TiZrHfN3 [Imm2, No. 44], (010) surface, 6.7 Å slab by DFT (r2SCAN) => work function 2.37 eV
Sn2Ni3Ag2 [C2/m, No. 12] by MACE-MPA-0 (machine-learned potential) => bulk modulus 73 GPa
MoPI [P63mc, No. 186], 2D sheet, 1-layer slab by PET-MAD-S 1.6 (machine-learned potential) (remark: doubtful: it includes the strain energy of another functional's geometry) => formation energy 0.01 eV/atom
BiYbSb [Amm2, No. 38], Pb at the Sb position (next to 4 Bi, 2 Sb and 6 Yb), sublattice concentration 1/12 by DFT (PBEsol) (remark: doubtful: it includes the strain energy of another functional's geometry) => substitution energy 0.44 eV
In2PSb [P3m1, No. 156], (11-20) surface, 8.7 Å slab by r2SCAN+rVV10 => calculated band gap 1.37 eV
carbon [R-3, No. 148], (10-11) surface, 7.1 Å slab, dangling bonds saturated with H by DFT (PBEsol) => calculated smallest direct gap 4.205 eV [lab value: bulk C (diamond, Fd-3m): smallest direct gap = 7.4 eV (298 K)]
LuHf2Zr [P-6m2], (11-20) surface, 8.1 Å film by DFT (PBE) (remark: doubtful: it includes the strain energy of another functional's geometry) => surface energy 1.56 J/m2
VHfS4 [P2/m, No. 10], 2D sheet, 1-layer slab by optB88-vdW => work function 6.05 eV